Crystal & Symmetry & Case & Functional & Result & experiment \\
\hline
CH3ON5 & Cc & - & r2SCAN+rVV10 & ρ 1.81 g/cc; decomposition energy (negative if stable) 417 meV per atom; E$_{coh}$ 4.15 eV/atom & - \\
Al$_2$B$_2$CoMn$_2$ & No. 65 & - & DFT-r2SCAN & ρ 5.72 g/cc; decomposition energy (negative if stable) 19 meV per atom; E$_{coh}$ 4.83 eV/atom; D(E$_F$) 0.37 per eV per atom & - \\
GdHS$_2$ & No. 14 & - & r2SCAN+rVV10 & ρ 4.69 g/cc; decomposition energy (negative if stable) 20 meV per atom; E$_{coh}$ 4.74 eV/atom & - \\
MnO$_4$Ti$_2$ & No. 88 & - & r2SCAN+U & ρ 4.38 g/cc; decomposition energy (negative if stable) -2 meV per atom & MnO4Ti2 (spinel, Fd-3m): density 4.37 g/cm³ (pycnometry) \\
RhSc$_3$Si$_3$ & No. 62 & - & DFT-r2SCAN & ρ 4.47 g/cc; decomposition energy (negative if stable) -13 meV per atom; E$_{coh}$ 5.52 eV/atom; D(E$_F$) 0.44 per eV per atom & - \\
Ru$_5$Si$_4$Ta & No. 123 & - & DFT-r2SCAN & ρ 10.20 g/cc; decomposition energy (negative if stable) 18 meV per atom; E$_{coh}$ 6.43 eV/atom; D(E$_F$) 0.35 per eV per atom & - \\
BrNe$_{63}$ & No. 225 & - & rev-vdW-DF2 & ρ 1.51 g/cc; decomposition energy (negative if stable) 25 meV per atom; D(E$_F$) 0.24 per eV per atom & - \\
AsInTe$_3$ & No. 160 & - & DFT-r2SCAN & ρ 6.14 g/cc; decomposition energy (negative if stable) 58 meV per atom; E$_{coh}$ 2.58 eV/atom & - \\
Br$_4$LiTe & No. 2 & - & r2SCAN+rVV10 & ρ 4.18 g/cc; decomposition energy (negative if stable) 81 meV per atom; E$_{coh}$ 2.43 eV/atom & - \\
Ba$_2$O$_6$SrW & No. 12 & - & DFT-r2SCAN & ρ 6.73 g/cc; decomposition energy (negative if stable) -37 meV per atom; E$_{coh}$ 6.07 eV/atom & - \\
Ba$_7$MgO$_{16}$Sr$_8$ & No. 12 & non-spin-polarized & r2SCAN0 & ρ 5.49 g/cc & - \\
GdTh$_5$ & No. 65 & - & DFT-r2SCAN & ρ 11.30 g/cc; decomposition energy (negative if stable) 45 meV per atom; E$_{coh}$ 5.56 eV/atom; D(E$_F$) 1.26 per eV per atom & - \\
YAu4Si2 & Cmmm & - & DFT-r2SCAN & ρ 12.14 g/cc; decomposition energy (negative if stable) -16 meV per atom; E$_{coh}$ 4.35 eV/atom; D(E$_F$) 0.28 per eV per atom & - \\
AgLaNi & No. 63 & - & DFT-r2SCAN & ρ 7.96 g/cc; decomposition energy (negative if stable) 19 meV per atom; E$_{coh}$ 4.09 eV/atom; D(E$_F$) 0.72 per eV per atom & - \\
AlPSZn & No. 160 & - & r2SCAN+rVV10 & ρ 3.25 g/cc; decomposition energy (negative if stable) -8 meV per atom; E$_{coh}$ 3.87 eV/atom & - \\
In$_3$IrNi$_5$Sn$_3$ & No. 25 & - & DFT-r2SCAN & ρ 9.37 g/cc; decomposition energy (negative if stable) 25 meV per atom; E$_{coh}$ 4.14 eV/atom; D(E$_F$) 0.49 per eV per atom & - \\